DFT results

Crystal	Space group	Case	Theory	Remark	Result
cubic TiMg6O8	#225	Ga_{Mg}, doped with 16.7% gallium	DFT-PBEsol	doubtful	total spin moment per cell 0.200 μ_B; maximum site-projected spin moment 0.136 μ_B
pyrite-type PbO2	#205	Cu_{Pb}, 1 in every 8 substituted	r²SCAN+rVV10	-	calculated E_gap (HOMO-LUMO) 0.000 eV
orthorhombic Ir5Cr	#38	-	DFT (r2SCAN)	without LO-TO splitting	highest phonon wavenumber at q = 0 (without LO–TO splitting) 263 cm⁻¹
RuB2	-	(100)-oriented film, thickness ≈ 10 Å, Ir substituted for the outermost Ru	DFT-PBEsol	-	average nearest-neighbour interatomic distance 1.896 Å; z_max − z_min of the atomic positions 8.554 Å; nearest-neighbor distance between a substituted site and the rest of the film 2.068 Å
rhombohedral ZnCo4Ti3	#166	Hf_{Ti} (14-fold site), 1 in every 12 substituted	DFT-PBEsol	-	energy of substitution 0.2 eV
TlSe-type In0.5Ga0.5Te	#140	Pb_{In}, 1 in every 8 substituted	r²SCAN+SOC	doubtful: it includes the strain energy of another functional's geometry	energy of substitution 0.3 eV
Pt7AlGe2	I4/mmm	-	r²SCAN+D3(BJ)-ATM	-	near-Fermi-level density of states (DOS, window half-width ≈ 0.2 eV) 0.416 states/eV per atom
CeAgAs2	P4/nmm	(100) surface, 4.0 Å film	DFT-PBEsol	-	average nearest-neighbour interatomic distance 2.643 Å; slab thickness d between the centres of the outermost atoms 3.368 Å; minimum nearest-neighbour distance 2.529 Å